DFT results

DFT-HSE06 gives VWSn(101) (I4/mmm) (thickness t = 6.2 Å) (remark: doubtful: it includes the strain energy of another functional's geometry) an E_surf of 2.15 J m-2.
EAM (force field) predicts that Zr3Ti2Ag(110) (P4/mmm) (thickness t = 10.8 Å) has an E_surf of 1.47 J m-2.
HISS gives Mg3Au2Ag2(0001) (R-3m) (thickness t = 20.1 Å) (remark: doubtful: it includes the strain energy of another functional's geometry) an E_surf of 0.94 J m-2.
DFT (LDA) predicts that SrCaO2(110) (P4/mmm) (thickness t = 7.4 Å) (remark: doubtful: it includes the strain energy of another functional's geometry) has an E_surf of 0.85 J m-2.
DFT-HSE06 predicts that the (110) surface of triclinic CuWO4 (P-1) (6.9 Å film) (remark: not the ground state) has an E_surf of 0.70 J m-2.
DFT-r2SCAN gives Ti5MnPt6(001) (Immm) (thickness t = 5.9 Å) (remark: doubtful) an E_surf of 2.19 J m-2.
rev-vdW-DF2 gives BaCu2In(11-20) (R-3m) (thickness t = 6.7 Å) (remark: doubtful: it includes the strain energy of another functional's geometry) an E_surf of 0.84 J m-2.
DFT-PBEsol predicts that PdNiCu2(11-20) (R-3m) (thickness t = 5.2 Å) has an E_surf of 2.04 J m-2.
r2SCAN+D3(BJ)-ATM gives the (100) surface of InGaAl2O6 (C2/c) (8.0 Å film) an E_surf of 0.59 J m-2.
DFT (LDA) gives the (11-20) surface of Cs2PbF6 (P-3m1) (12.8 Å film) (remark: doubtful: it includes the strain energy of another functional's geometry) an E_surf of 0.29 J m-2.
DFT-PBEsol predicts that the (010) surface of Ge3Te4 (C2/m) (9.9 Å film) (remark: doubtful: the cells may differ in a second way, such as a distortion that only some of them made, so their differences needn't come from the stated change) has an E_surf of 0.35 J m-2.
DFT-r2SCAN predicts that Co2Pd3Ni4(001) (C2/m) (thickness t = 11.0 Å) has an E_surf of 2.01 J m-2.
PET-OMAD-S (machine-learned potential) predicts that Pt3SeTe5(10-10) (P31m) (thickness t = 12.1 Å) has an E_surf of 0.96 J m-2.
DFT-HSE06 gives InBiTe2(11-20) (R3m) (thickness t = 6.6 Å) an E_surf of 0.28 J m-2.
DFT-PBEsol gives YScIrZn(110) (F-43m) (thickness t = 9.5 Å) an E_surf of 1.23 J m-2.
DFT-HSE06 gives the (110) surface of Ti4NbRu5 (P4/mmm) (8.7 Å film) (remark: doubtful: it includes the strain energy of another functional's geometry) an E_surf of 2.81 J m-2.
DFT (LDA) predicts that Sr2MgZnBi4(100) (I-4m2) (thickness t = 11.4 Å) has an E_surf of 0.80 J m-2.
DFT-r2SCAN predicts that MgSc6Cu5(010) (Cmmm) (thickness t = 20.8 Å) has an E_surf of 1.33 J m-2.
DFT-PBEsol predicts that U2PN2(11-20) (P-3m1) (thickness t = 7.5 Å) has an E_surf of 1.76 J m-2.
optB88-vdW predicts that TaWCN(11-20) (P-6m2) (thickness t = 5.8 Å) (remark: doubtful: it includes the strain energy of another functional's geometry) has an E_surf of 3.37 J m-2.
MACE-MPA-0 (machine-learned potential) gives Zr4CuC2N(11-20) (R-3m) (thickness t = 4.9 Å) an E_surf of 2.33 J m-2.
r2SCAN+rVV10 gives the (101) surface of Ba3Lu2O6 (I4/mmm) (12.6 Å film) an E_surf of 0.91 J m-2.
DFT-PBEsol predicts that RuRh3(100) (I4/mmm) (thickness t = 3.8 Å) has an E_surf of 2.94 J m-2.
WC predicts that La4RuIr(100) (Cmmm) (thickness t = 14.1 Å) (remark: doubtful: it includes the strain energy of another functional's geometry) has an E_surf of 0.78 J m-2.
r2SCAN+rVV10 predicts that MnBiS2Br(100) (C2/m) (thickness t = 6.2 Å) (remark: not the ground state; doubtful: it includes the strain energy of another functional's geometry) has an E_surf of 0.57 J m-2.
PET-OMAD-S (machine-learned potential) predicts that LaCuIn3(100) (I4mm) (thickness t = 4.5 Å) has an E_surf of 0.83 J m-2.
DFT-PBEsol predicts that TaRhP(010) (Pnma) (thickness t = 3.7 Å) has an E_surf of 2.37 J m-2.
DFT-PBEsol gives the (11-20) surface of SrNiSi2 (R3m) (3.9 Å film) an E_surf of 1.09 J m-2.
PET-OMAD-S (machine-learned potential) gives the (110) surface of Y8Al (I4/mmm) (7.4 Å film) an E_surf of 0.91 J m-2.
DFT-PBEsol gives the (110) surface of Ta5W4Ru (P4/mmm) (6.8 Å film) an E_surf of 3.22 J m-2.
LAK gives the (010) surface of GaAlTe3 (Cc) (18.9 Å film) (remark: doubtful: it includes the strain energy of another functional's geometry) an E_surf of 0.38 J m-2.
MACE-MPA-0 (machine-learned potential) predicts that the (11-20) surface of Rh3Co4 (R3m) (6.5 Å film) has an E_surf of 2.24 J m-2.